r²SCAN+rVV10 on rescaled rev-vdW-DF2 geometries predicts that interstitial C in the W(100) subsurface (1.2 carbon atoms per nm², in the most stable of the sites lying 2.15 to 4.3 Å under the surface) (remark: the same calculation in rev-vdW-DF2 missed its lab check on pure metals) has a C incorporation energy referenced to gaseous CH4 minus 2 H2 (negative means exothermic) of 2.96 eV and an E_rel with respect to C_ads of 3.06 eV.
rev-vdW-DF2 gives interstitial P in the subsurface of Si-terminated IrSi(011) (in the b < a < c setting, P surface density 1.3 atoms/nm², most stable site in the first 2.15 Å below the surface) (remark: this method missed its lab check on pure metals; a host atom moved far off its site; metastable, as a structure with a displaced host atom lies over 1 eV lower) an absorption energy of P relative to PH3(g) − 3/2 H2(g) (negative = exothermic) of 1.24 eV and an E_rel with respect to P_ads of 2.23 eV.
r²SCAN+rVV10 on rescaled rev-vdW-DF2 geometries predicts that subsurface interstitial P under the Co/Si-terminated CoSi2(110) surface (1.2 P atoms/nm², most stable site up to 2.15 Å deep) (remark: the same calculation in rev-vdW-DF2 missed its lab check on pure metals) has an absorption energy of P relative to PH3(g) − 3/2 H2(g) (negative = exothermic) of 2.71 eV and an E_rel with respect to P_ads of 3.77 eV.
BEEF-vdW on rescaled rev-vdW-DF2 geometries gives atomic oxygen occupying a subsurface interstice of aluminum/ruthenium-terminated RuAl(110) (1.3 oxygen atoms per nm², in the most stable of the sites lying 2.15 to 4.3 Å under the surface) (remark: the same calculation in rev-vdW-DF2 missed its lab check on pure metals) a ΔE_abs of O vs. gas-phase H2O − H2 (negative = exothermic) of 1.60 eV and an E_rel with respect to O_ads of 2.24 eV.
BEEF-vdW on rescaled rev-vdW-DF2 geometries gives atomic fluorine occupying a subsurface interstice of nickel/silicon-terminated NiSi(010) (cell convention b < a < c, F, 1.7 nm⁻², most stable site located 2.15–4.3 Å under the surface) (remark: the same calculation in rev-vdW-DF2 missed its lab check on pure metals) a solution energy E_sol of F relative to HF(g) − ½ H2(g) (E_sol < 0 exothermic) of 2.89 eV and an E_rel with respect to F_ads of 4.46 eV.